* monoclinic NaLa$_2$WO$_6$ [P2$_1$/c]: r²SCAN+U electron DOS effective mass 8.9 m₀, electron effective density of states (Nc) at room temperature 6.7e+20 per cm³, energy separation to the next conduction band of the same spin 0.06 eV, effective hole mass 41 m₀, valence band DOS mass 20 m₀, valence band effective density of states N$_v$ at room temperature 2.2e+21 per cm³
* monoclinic Na$_4$P$_2$Se$_6$ [C2/m]: r²SCAN+rVV10 electron DOS effective mass 0.64 m₀, electron effective density of states (Nc) at room temperature 1.3e+19 per cm³, splitting between the lowest and second-lowest conduction bands 0.68 eV, effective hole mass 1.3 m₀, valence band DOS mass 2.3 m₀, valence band effective density of states N$_v$ at room temperature 8.6e+19 per cm³
* monoclinic Ag$_3$Cl$_4$F [Cc]: r²SCAN+rVV10 electron DOS effective mass 8.5 m₀, electron effective density of states (Nc) at room temperature 6.2e+20 per cm³, energy separation to the next conduction band of the same spin 0.00 eV, effective hole mass 2.1 m₀, valence band DOS mass 2.9 m₀, valence band effective density of states N$_v$ at room temperature 1.3e+20 per cm³
* rhombohedral NiTcF$_6$ [R$\bar{3}$]: r²SCAN+U electron DOS effective mass 16 m₀, electron effective density of states (Nc) at room temperature 1.6e+21 per cm³, energy separation to the next conduction band of the same spin 0.01 eV, opposite-spin CB edge relative to the overall CB minimum 0.66 eV, effective hole mass 11 m₀, valence band DOS mass 10 m₀